{"compound": "IrGe", "space_group": "Pnma, orthorhombic", "system": "(110) surface plane, film thickness 9.0 Å", "method": "HSE03", "calculated band gap [eV]": 0.00, "experiment": "bulk IrGe (B13, MnP type, Pnma): band gap = 0 eV (a metal, no gap)"}